Q: What does optB88-vdW//rev-vdW-DF2 give for the reaction Ru(hfac)2(CO)2* → Ru(hfac)2(CO)* + CO* on Ru(0001) precovered with 5.0 O per nm² (1.59 nm² cell, hfac: hexafluoroacetylacetonate) (remark: the same calculation in rev-vdW-DF2 missed its lab check on clean surfaces' barriers)?
A: The barrier height from the adsorbed reactant to the transition state is 0.13 eV and the coverage-induced shift of the transition-state energy from its clean-surface value, both relative to the gas phase is 0.88 eV.

Task: estimate the B3LYP-D4/C-PCM result for the second transition state in the aqueous cleavage of the Ge-Ge bond of GeH(GeH3)(OH)-GeH3 (a cluster model of germanium) by water (helped by H3PO4) (3 further explicit waters, etchant at 1 mol/L, direct path with no adduct; at this point: H transfer).
Answer: d(Ge–Ge) for the bond to the leaving group 7.956 Å and magnitude of the imaginary frequency ν‡ 514 cm⁻¹

Task: estimate the DD-PBE0 on HSE06 geometries result for the Mg(Hf)-Cu(i) complex in baddeleyite-type HfO2 (charge +2, spin 1/2, about C1 symmetry, nucleus: O with 1 Cu at 1.81 Å, 2 Hf at 2.17 to 2.27 Å and 1 Mg at 2.23 Å, 2.71 Å from the atom with the most spin).
Answer: Fermi contact hyperfine coupling a_iso of ¹⁷O -14.9 MHz, anisotropic ¹⁷O hyperfine coupling constant b (A∥ = a + 2b) -8.65 MHz, ¹⁷O quadrupole coupling constant -7.37 MHz and site spin magnetisation (Voronoi-cell integration) 0.049 electrons

Q: What does r2SCAN meta-GGA give for the Bi(Ge)-P(Ge) complex in diamond-cubic Ge (minimum-energy configuration at every charge state)?
A: The V_rel (q = 0) is 12.8 Å³, the rate of change of formation energy with (001) in-plane biaxial tensile strain at charge 0 is -75 meV/%, the strain sensitivity of the defect formation energy under [110] uniaxial tensile stress, signed minimum over orientations (q = 0) is -60 meV/% and the rate of change of the formation energy with uniaxial-stress tensile strain along [110], q = 0, highest value over orientations is -13 meV/%.